{"compound": "amorphous SiO₂ surface with 4.1 OH nm⁻²", "system": "etch step (*O)SiF3 + HF(g) → *OH + SiF4(g) (HF breaking the last Si-O back bond; once the site has reacted with 2 HF), starting geometry around one Si atom: Si-F bonds of 1.57, 1.57 and 1.57 Å, Si-O bond of 1.59 Å, in a cell of 1.45 nm²", "method": "RPBE//r2SCAN+rVV10", "remark": "not checked against measurements; a better way to the gas may need less; one patch of a glass that a learned potential made; one site of one small amorphous model; the surface is metastable, as it has a lower form", "energy of the desorbed gaseous product relative to its adsorbed state [eV]": -0.21}
{"compound": "freestanding monolayer 2H-MoS₂ under 4% biaxial tension with one S vacancy", "method": "r2SCAN+rVV10", "q at E_F = E_VBM + E_g/2 [e]": 0.00}
{"compound": "perovskite BaZrO3 with 2 Ca for Ba in 8 formula units", "system": "one quasi-random cell, stress-free, space group Pmm2, pseudocubic axes a ≤ b ≤ c", "method": "LDA", "remark": "not checked against measurements", "lattice parameter along the a axis [Å]": 4.098, "b-axis lattice constant [Å]": 4.105, "c lattice parameter [Å]": 4.118, "formula unit volume V_fu [Å³]": 69.28}
{"compound": "reaction 5/2 Zn(C2H5)2(g) + RuF5(g) → Ru(s) + 5/2 ZnF2(g) + 5/2 C2H4(g) + 5/2 C2H6(g)", "method": "RPBE//rev-vdW-DF2", "remark": "this method missed its lab check, putting depositions too far uphill", "reaction energy (electronic) [eV]": -5.06, "Gibbs free energy change at 200 °C for gaseous reactants and products each at 1 bar [eV]": -7.51, "Gibbs free energy change at 300 °C for gaseous reactants and products each at 1 bar [eV]": -7.99, "Gibbs free energy change at 400 °C for gaseous reactants and products each at 1 bar [eV]": -8.45}
{"compound": "zinc-blende gallium arsenide", "system": "arsenic-site bismuth (Bi_As), neutral charge state", "method": "r2SCAN + T-matrix and Boltzmann transport", "remark": "this method missed its lab check", "lattice contribution to the thermal conductivity at room temperature with 1 × 10¹⁷ defects per cm³ [W m-1 K-1]": 42.5, "phonon thermal conductivity at room temperature and a defect density of 1 × 10¹⁸ cm⁻³ [W m-1 K-1]": 41.6, "lattice thermal conductivity at room temperature for a defect concentration of 1 × 10¹⁹ cm⁻³ [W m-1 K-1]": 36.8, "lattice thermal conductivity at room temperature for a defect concentration of 1 × 10²⁰ cm⁻³ [W m-1 K-1]": 24.0, "phonon thermal conductivity at room temperature and a defect density of 1 × 10²¹ cm⁻³ [W m-1 K-1]": 10.1}
{"compound": "MIM capacitor with TiN(001) electrodes, amorphous HfO₂ and amorphous SiO₂ dielectrics and 1.7 added O per nm²", "system": "O atom (bonded to 3 Hf at 2.01 to 2.36 Å; 2.8 Å from the defect's centre; 4.3 Å into the amorphous HfO2 from the electrode's outer plane) at C on O's site (2.1 Å into the amorphous HfO2 from the electrode's outer plane) in a stack", "method": "r2SCAN ΔSCF", "remark": "atoms' shifts narrowly missed their lab check; one small model of the interface; includes a wider rearrangement of the stack; the oxide's binding energies are probably too high", "O 1s binding energy relative to the Fermi level, calibrated to one measured line [eV]": 531.06}
{"compound": "silicon carbide", "space_group": "P6₃mc, no. 186", "system": "knocked-on carbon atom, 4H polytype, on one of the polytype's inequivalent sites, bonded to 4 Si, 192-atom cell at 0 K, kicked about 3° off [11-20], 36° from pointing at a bonded neighbour, on a line that passes 0.2 Å from the C atom 3.1 Å ahead, one trajectory after a recoil of 20.6 eV", "method": "r2SCAN molecular dynamics", "E_kin of the PKA at 23.69 fs [eV]": 1.25, "E_kin of the PKA at 37.62 fs [eV]": 1.43, "E_kin of the PKA at 53.63 fs [eV]": 0.51, "E_kin of the PKA at 82.13 fs [eV]": 0.85, "E_kin of the PKA at 122.87 fs [eV]": 0.39, "E_kin of the PKA at 180.45 fs [eV]": 0.08}
{"compound": "a-Ta₂O₅ with a surface OH coverage of 4.7 per nm²", "system": "reaction [C4H9S]* + Ru(tmm)(CO)3 → [C4H9S]Ru(tmm)(CO)2* + CO (Ru(tmm)(CO)3 = tricarbonyl(trimethylenemethane)ruthenium) at a full inhibitor layer of butanethiol (bound by BuSH + OH* → C4H9S* + H2O; 3.1 per nm²), A = 1.27 nm² per cell", "method": "optB88-vdW//r2SCAN+rVV10", "remark": "not checked against measurements; an unconfirmed saddle; one patch of a glass that a learned potential made; the slab has a lower form", "ΔE_TS (vs. separated reactants) [eV]": 1.02, "energy barrier with respect to the adsorbed state [eV]": 1.87}
{"compound": "elementary step CCC* → C2* + C* on Mo₅Si₃(110) with Si termination", "method": "r2SCAN+rVV10//rev-vdW-DF2", "remark": "the same calculation in rev-vdW-DF2 missed its lab check; the saddle has no imaginary mode on a rigid slab", "E_TS − E_IS, with the adsorbed reactant as initial state [eV]": 2.02}
{"compound": "gas-phase dissociative electron attachment e⁻ + H2 → H⁻ + H", "system": "parent molecule: hydrogen", "method": "B2GP-PLYP-D3(BJ)//ωB97X-D3(BJ)", "remark": "not checked against measurements", "0 K thermochemical threshold energy [eV]": 3.83}
{"compound": "elementary step AlH₂F* + * → AlH₂* + F* on Al₃Ta(110) with Al termination", "method": "RPBE//rev-vdW-DF2", "remark": "this method puts whole depositions too far uphill", "reaction energy for separately adsorbed reactants and products [eV]": 0.61}
{"compound": "the gas-phase dissociative ionization e⁻ + IrFCl → IrF⁺ + Cl + 2 e⁻", "method": "B2GP-PLYP-D3(BJ)//ωB97X-D3(BJ)", "remark": "not checked against measurements", "0 K thermochemical threshold energy [eV]": 13.48}